First-principles data

1. isolated Fe adatom on Co(0001) at an A step (square microfacet): r2SCAN+rVV10 (remark: this method missed its lab check on barriers) activation energy for adatom hopping on the upper terrace 0.070 eV, E_a for hopping along the step foot 0.145 eV, E_hop for descent over the step (from the upper edge) 1.133 eV, Ehrlich–Schwoebel barrier for hopping (step-descent saddle energy minus terrace saddle energy) 1.063 eV, step-descent barrier by exchange, from the upper step edge 0.502 eV, Ehrlich–Schwoebel barrier for exchange (step-descent saddle energy minus terrace saddle energy) 0.432 eV
2. Ru24W36C40 (amorphous), melt-quenched: GGA-PBEsol (remark: some light atoms bonded to each other; not fully relaxed; a learned potential made the glass) N(E_F) 0.49 states/(eV atom)
3. monoclinic Ga2O3, vacancy-Sn pair (v_O–Sn_Ga), on the Ga site with 4 O neighbours at a mean 1.84 Å and the O site with 3 Ga neighbours at a mean 1.91 Å, net spin 1 μB at charge +2 and 0 μB at charge +1, in a metastable form at charge +2: HSE06 hybrid DFT (remark: one charge is never the lowest (negative U); the pair isn't bound at some charges; such barriers missed their lab check, and real ones can be far lower) classical e⁻ capture barrier (CCD curve crossing, q_initial = +2) 1.03 eV, Marcus electron-capture barrier, q = +2 1.10 eV
4. an intermediate of the gas-phase ligand exchange Co(CH2CHCH2)(CO)3 + AlH(CH3)2 → CoH(CO)3 + Al(CH2CHCH2)(CH3)2, singlet, with both the old and the new bonds, off the path: ωB97X-D3(BJ) (ωB97X-V for some structures) S_rel (298 K, 1 bar, separated reactants as zero) -180.2 J/(mol K)
5. non-crystalline MgSiO3, one H2O molecule, at one cell's lowest site, centred 1.61 Å from the nearest atom of the undisturbed glass, closest contact H to O 1.29 Å: r2SCAN on r2SCAN+rVV10 geometries (remark: not checked against measurements; a learned potential made the glass; bonds of the glass change; for the intact gas, which may also react with the glass) insertion energy (from the gas phase, negative when bound) -1.37 eV
6. bare (100) surface of TiN, ordered monolayer of the carboxylic acid C7H5F9O2 (R-COOH → RCOO* + ½ H2, R = 1H,1H,2H,2H-perfluorohexyl): optB88-vdW on rev-vdW-DF2 geometries (remark: not checked against measurements; a small difference, which magnifies errors) reaction energy ΔE_r per molecule inserted into the monolayer (from 2.80 to 3.20 molecules/nm², negative if downhill) -3.6 eV, reaction energy ΔE_r per molecule inserted into the monolayer (from 3.20 to 3.74 molecules/nm², negative if downhill) -3.1 eV
7. monoclinic ZrO2 [P21/c], Tc on Zr's site, net spin 0 μB at charge +3 and 1 μB at charge +2: r2SCAN meta-GGA (remark: such energies were too low in their lab check) E_em for electron capture at q = +3 (vertical, if radiative) 3.15 eV
8. H-terminated Ge(111) with one H per top-layer Ge atom, etch step (*Ge)GeF3 + F(g) → *Ge• + GeF4(g) (F• breaking the last Ge-Ge back bond), 1.25 nm² cell: r2SCAN+rVV10 (remark: this method missed its lab check on barriers; a barrierless path may exist; a lower path may exist; any barrier to the etchant's arrival is left out; its electronic state is in doubt; no saddle was found; semilocal DFT tends to lower or remove radicals' barriers) activation energy from the initial state 0.80 eV